With PBE+D3(BJ), we obtain for an atomically thin sheet of SnZnSe2 in R3m, #160 (3 ML) an energy of cleavage of 0.4 J m-2.

With DFT (r2SCAN), we obtain for Ge2CSi7 in P1, #1 a cell length a of 3.710 Å, a unit-cell edge length b of 5.247 Å, a c-axis lattice parameter of 9.892 Å, a mass density of 3.226 g cm⁻³, a mean NN distance of 2.189 Å and a C–neighbour distance averaged over the 4 closest atoms of 2.018 Å.

With DFT-PBEsol, we obtain for the (10-10) surface plane of TiNbAlC in P-3m1, #164 (8.0-Å-thick slab) an E_surf of 2.9 J m-2.

Calculations on an atomically thin sheet of LiSbO2 in P4mm, #99 (2 ML) with HSE06@PBE (remark: doubtful) yield an electron affinity (EA) of 2.9 eV.

With DFT (r2SCAN), we obtain for a tin atom occupying a bismuth lattice site (site 2 of 3) in a sheet of In2SbBi (on 1 of 6 sublattice sites) (remark: doubtful: it includes the strain energy of another functional's geometry) a substitutional energy of 0.7 eV.

Calculations on SnSi3 in I-42d, #122 with GFN1-xTB (tight binding) (remark: doubtful: the cell and its end members may not have kept one structure) yield a mixing enthalpy (reference states: Sn and Si, both in space group I41/amd) of -25.36 meV per atom.

Calculations on sulvanite-type copper vanadium selenide with DFT-PBE yield a birefringence (ne − no) of 0.000.

Calculations on an atomically thin sheet of YCI with DFT-PBEsol yield a DOS near EF (about ±0.4 eV) of 0.244 states/eV per atom.